Calculated properties

According to r²SCAN, hexagonal Ca2Ni12P7 [#174] has an energy below which phonons contribute half of the electrical resistivity at 77 K of 13 meV. At the r²SCAN level, orthorhombic Y3Ag2Al9 [#71] shows an energy below which phonons contribute half of the electrical resistivity at 77 K of 13 meV. According to r²SCAN, orthorhombic BaNiZn2 [#63] has an energy below which phonons contribute half of the electrical resistivity at 77 K of 10 meV. According to PBEsol + spin-orbit coupling, hexagonal Sc8Te [#189] has an energy below which phonons contribute half of the electrical resistivity at 77 K of 13 meV. At the PBEsol + spin-orbit coupling level, tetragonal MgTa3Ru4 [#139] shows an energy below which phonons contribute half of the electrical resistivity at 77 K of 16 meV. According to r²SCAN, Cu2PSe4 [I-42m] has an energy below which phonons contribute half of the electrical resistivity at 77 K of 8.2 meV. At the PBEsol + spin-orbit coupling level, YIrSi3 [I4mm] shows an energy below which phonons contribute half of the electrical resistivity at 77 K of 14 meV. According to r²SCAN, tetragonal VSiAs [#129] has an energy below which phonons contribute half of the electrical resistivity at 77 K of 17 meV. According to r²SCAN, L12 TmTl3 has an energy below which phonons contribute half of the electrical resistivity at 77 K of 6.5 meV. At the r²SCAN level, Ni2Si [Pmmn] shows an energy below which phonons contribute half of the electrical resistivity at 77 K of 16 meV. At the PBEsol + spin-orbit coupling level, tetragonal Y2Pt2In [#127] shows an energy below which phonons contribute half of the electrical resistivity at 77 K of 8.7 meV. According to r²SCAN, tetragonal Sc4NbRu5 [#123] has an energy below which phonons contribute half of the electrical resistivity at 77 K of 17 meV. At the PBEsol + spin-orbit coupling level, hexagonal ThNi2H2 [#191] shows an energy below which phonons contribute half of the electrical resistivity at 77 K of 9.8 meV. At the r²SCAN level, spinel CuRh2Se4 shows an energy below which phonons contribute half of the electrical resistivity at 77 K of 9.6 meV. According to r²SCAN, tetragonal Ti2MnRh [#123] has an energy below which phonons contribute half of the electrical resistivity at 77 K of 21 meV. According to r²SCAN, orthorhombic LaPdAg [#62] has an energy below which phonons contribute half of the electrical resistivity at 77 K of 9.8 meV. At the PBEsol + spin-orbit coupling level, tetragonal ThRh2B2C [#139] shows an energy below which phonons contribute half of the electrical resistivity at 77 K of 12 meV. According to r²SCAN, tetragonal Pd5Au2In [#139] has an energy below which phonons contribute half of the electrical resistivity at 77 K of 11 meV. At the PBEsol + spin-orbit coupling level, α-Ce shows an energy below which phonons contribute half of the electrical resistivity at 77 K of 9.5 meV. At the r²SCAN level, BaZnIn2Sn [I4mm] shows an energy below which phonons contribute half of the electrical resistivity at 77 K of 7.6 meV. At the GGA-PBEsol level, tetragonal Zr3P [#86] shows an energy below which phonons contribute half of the electrical resistivity at 77 K of 16 meV. According to r²SCAN, tetragonal LaPdGa6 [#123] has an energy below which phonons contribute half of the electrical resistivity at 77 K of 9.7 meV. At the r²SCAN level, rhombohedral Ni2AuSn4 [#166] shows an energy below which phonons contribute half of the electrical resistivity at 77 K of 11 meV. At the PBEsol + spin-orbit coupling level, Ca2ZrIr3 [P63/mmc] shows an energy below which phonons contribute half of the electrical resistivity at 77 K of 7.7 meV. According to r²SCAN, orthorhombic IrGe [#62] has an energy below which phonons contribute half of the electrical resistivity at 77 K of 7.3 meV. According to PBEsol + spin-orbit coupling, tetragonal TiPdPtAu [#119] has an energy below which phonons contribute half of the electrical resistivity at 77 K of 15 meV. At the r²SCAN level, rhombohedral Ta3C2 [#166] shows an energy below which phonons contribute half of the electrical resistivity at 77 K of 17 meV. At the r²SCAN level, hexagonal ScHfB4 [#191] shows an energy below which phonons contribute half of the electrical resistivity at 77 K of 21 meV. According to PBEsol + spin-orbit coupling, hexagonal Ni2HfSb [#194] has an energy below which phonons contribute half of the electrical resistivity at 77 K of 12 meV. According to r²SCAN, orthorhombic Y3Ag4Ge4 [#71] has an energy below which phonons contribute half of the electrical resistivity at 77 K of 11 meV. At the PBEsol + spin-orbit coupling level, tetragonal LaIrGe [#109] shows an energy below which phonons contribute half of the electrical resistivity at 77 K of 7.7 meV. At the r²SCAN level, orthorhombic La2RhN3 [#71] shows an energy below which phonons contribute half of the electrical resistivity at 77 K of 15 meV.